According to DFT-PBEsol, In4Al2N3As3 (space group Pmm2) ((001) plane strained biaxially by -1%) has a density of states N(E) averaged over approximately E_F ± 0.4 eV of 0.185 states/eV per atom and an average in-plane stress (tensile positive) of -0.879 GPa.
At the DFT-PBE level, Zr4AlN3 (space group P6_3/mmc) (at the lattice parameters of Ti4AlN3) shows a density of states N(E) averaged over approximately E_F ± 0.4 eV of 0.220 states/eV per atom.
According to WC, Cr3O (space group P-31c) ([0001] axis strained uniaxially by +2.4%) has a density of states N(E) averaged over approximately E_F ± 0.4 eV of 1.150 states/eV per atom.
According to DFT-PBE, TaNbN2 (space group P-6) (-1% biaxial strain in the (0001) plane) (remark: doubtful) has a density of states N(E) averaged over approximately E_F ± 0.4 eV of 0.138 states/eV per atom.
At the DFT-PBEsol level, Hf4Co7Ge6 (space group Im-3m) (at the lattice parameters of Ti4Co7Ge6) shows a density of states N(E) averaged over approximately E_F ± 0.4 eV of 0.398 states/eV per atom.
According to rev-vdW-DF2, WHf3Se2Te6 (space group P3m1) has a density of states N(E) averaged over approximately E_F ± 0.4 eV of 0.406 states/eV per atom.
At the DFT-PBE level, ZrSi5Ge6 (space group P3m1) (remark: doubtful) shows a density of states N(E) averaged over approximately E_F ± 0.4 eV of 0.223 states/eV per atom.
According to WC, Sr3ZrMoO7 (space group I4mm) (on the lattice of Sr3TiMoO7) has a density of states N(E) averaged over approximately E_F ± 0.4 eV of 0.220 states/eV per atom.
According to DFT-PBEsol, CdSn2Se2Te (space group C2/c) (C2 order with 56% unlike pairs) has a density of states N(E) averaged over approximately E_F ± 0.4 eV of 0.145 states/eV per atom and an energy relative to the Imm2 ordering of -5.726 meV per atom.
According to GFN1-xTB (tight binding), Chevrel phase Mo6CaS8 ([0001] axis strained uniaxially by -0.8%) has a density of states N(E) averaged over approximately E_F ± 0.4 eV of 0.560 states/eV per atom, an E_strain of 0.609 meV per atom and a σ (uniaxial, tension positive) of -1.299 GPa.
At the DFT-PBE level, a sheet of I shows a density of states N(E) averaged over approximately E_F ± 0.4 eV of 0.525 states/eV per atom.
At the PBE+D3(BJ) level, NbW3S7Se (space group Pm) ([100] axis strained uniaxially by +1%) shows a density of states N(E) averaged over approximately E_F ± 0.4 eV of 0.231 states/eV per atom, an E_strain of 1.048 meV per atom and a σ (uniaxial, tension positive) of 2.080 GPa.